Computed values

Calculations on an O atom (bonded to 3 In and 1 Zn at 1.95 to 2.29 Å) in amorphous In-Ga-Zn-O (In:Ga:Zn = 3:1:2) (quenched, defect-free, sample ID 7) with r2SCAN (remark: such values missed their lab check; a learned potential made the glass) yield a ¹⁷O quadrupole coupling C_Q (eQV_zz/h) of -1.94 MHz and an asymmetry parameter η of the electric field gradient tensor of 0.49.

Calculations on an O atom (bonded to 4 In at 2.09 to 2.33 Å) in amorphous In2O3 (quenched, defect-free, sample ID 1) with HSE06 on r2SCAN geometries (remark: such values missed their lab check; a learned potential made the glass) yield a ¹⁷O quadrupole coupling C_Q (eQV_zz/h) of 1.29 MHz.

With LAK on r2SCAN geometries, we obtain for an O atom (bonded to 1 In, 1 Ga and 2 Zn; 3.23 Å from the defect) at interstitial H (charge +1; as a hydroxyl; nearest metals Ga at 2.4 Å, Zn at 2.5 Å, Zn at 2.7 Å, Zn at 2.8 Å and Ga at 2.9 Å) in amorphous InGaZnO4 (remark: such values missed their lab check; a learned potential made the glass; includes a lasting rearrangement of the glass) a ¹⁷O quadrupole coupling C_Q (eQV_zz/h) of -2.98 MHz.

Calculations on an O atom (bonded to 2 In and 2 Zn; 3.36 Å from the defect) at an O vacancy holding one H (charge +1; as H on metal; the missing O was bonded to 1 Ga and 2 Zn; nearest metals Ga at 1.8 Å, Zn at 2.0 Å, Zn at 2.5 Å, Zn at 3.5 Å and Zn at 3.7 Å) in amorphous In-Ga-Zn-O (In:Ga:Zn = 1:1:2) with r2SCAN (remark: such values missed their lab check; a learned potential made the glass) yield a ¹⁷O quadrupole coupling C_Q (eQV_zz/h) of 2.29 MHz and an asymmetry parameter η of the electric field gradient tensor of 0.25.

Calculations on an O atom (bonded to 3 Ga at 1.85 to 2.07 Å) in amorphous In-Ga-Zn-O (In:Ga:Zn = 2:2:1) (quenched, defect-free, sample ID 3) with HSE06 on r2SCAN geometries (remark: such values missed their lab check; a learned potential made the glass) yield a ¹⁷O quadrupole coupling C_Q (eQV_zz/h) of 5.52 MHz.

Calculations on an O atom (bonded to 3 In and 1 Zn at 1.93 to 2.34 Å) in amorphous In-Ga-Zn-O (In:Ga:Zn = 2:1:2) (quenched, defect-free, sample ID 4) with r2SCAN (remark: such values missed their lab check; a learned potential made the glass) yield a ¹⁷O quadrupole coupling C_Q (eQV_zz/h) of -1.33 MHz and an asymmetry parameter η of the electric field gradient tensor of 0.17.

Calculations on an O atom (bonded to 1 In, 2 Ga and 1 Zn; 2.70 Å from the defect) at an O vacancy holding one H (charge -1; as H on metal; the missing O was bonded to 1 In and 3 Ga; nearest metals Ga at 1.8 Å, Ga at 2.2 Å, In at 2.2 Å, Ga at 2.4 Å and Ga at 3.0 Å) in amorphous In-Ga-Zn-O (In:Ga:Zn = 1:3:2) with HSE06 on r2SCAN geometries (remark: such values missed their lab check; a learned potential made the glass; metals trap two of the electrons, and in HSE06 such forms are almost never as stable as charge +1; includes a lasting rearrangement of the glass) yield a ¹⁷O quadrupole coupling C_Q (eQV_zz/h) of 2.05 MHz.

Calculations on an O atom (bonded to 2 In and 2 Zn; 2.96 Å from the defect) at an O vacancy (charge 0; the missing O was bonded to 1 Ga and 2 Zn; nearest metals Ga at 1.6 Å, Zn at 1.7 Å, Zn at 1.7 Å, Zn at 3.0 Å and Zn at 3.2 Å) in amorphous In-Ga-Zn-O (In:Ga:Zn = 5:1:3) with r2SCAN (remark: such values missed their lab check; a learned potential made the glass) yield a ¹⁷O quadrupole coupling C_Q (eQV_zz/h) of 1.74 MHz and an asymmetry parameter η of the electric field gradient tensor of 0.66.

With r2SCAN, we obtain for an O atom (bonded to 1 In and 2 Ga at 1.83 to 2.23 Å) in amorphous In-Ga-O with In:Ga = 1:1 (quenched, defect-free, sample ID 2) (remark: such values missed their lab check; a learned potential made the glass) a ¹⁷O quadrupole coupling C_Q (eQV_zz/h) of 6.55 MHz and an asymmetry parameter η of the electric field gradient tensor of 0.30.

Calculations on an O atom (bonded to 2 In and 1 Zn at 1.97 to 2.16 Å) in amorphous In-Zn-O with In:Zn = 1:2 (quenched, defect-free, sample ID 1) with r2SCAN (remark: such values missed their lab check; a learned potential made the glass) yield a ¹⁷O quadrupole coupling C_Q (eQV_zz/h) of 2.62 MHz and an asymmetry parameter η of the electric field gradient tensor of 0.77.

With LAK on r2SCAN geometries, we obtain for an O atom (bonded to 4 In; to 2 In and 1 Ga without the defect; 1.91 Å from the defect) at an O vacancy holding one H (charge -1; as H on metal; the missing O was bonded to 2 In and 1 Ga; nearest metals In at 1.7 Å, In at 1.8 Å, In at 2.1 Å, In at 3.0 Å and In at 3.6 Å) in amorphous In-Ga-Zn oxide (In:Ga:Zn = 4:1:1) (remark: such values missed their lab check; a learned potential made the glass; it may ionize in a larger cell; metals trap two of the electrons, and in HSE06 such forms are almost never as stable as charge +1; the sign means little, as η is near 1) a ¹⁷O quadrupole coupling C_Q (eQV_zz/h) of -2.87 MHz.

Calculations on an O atom (neighbours Zn at 1.88 Å (which has 4 O), Zn at 1.94 Å (3 O), In at 2.11 Å (5 O), Zn at 2.41 Å (5 O); 3.21 Å from the defect) at an O vacancy (charge 0; the missing O was bonded to 1 Ga and 3 Zn; nearest metals Zn at 1.5 Å, Zn at 1.6 Å, Zn at 1.9 Å, Ga at 2.6 Å and Zn at 3.1 Å) in amorphous In-Ga-Zn-O (In:Ga:Zn = 1:3:6) with LAK on r2SCAN geometries (remark: such values missed their lab check; a learned potential made the glass; includes a lasting rearrangement of the glass) yield a ¹⁷O quadrupole coupling C_Q (eQV_zz/h) of 3.98 MHz and an asymmetry parameter η of the electric field gradient tensor of 0.46.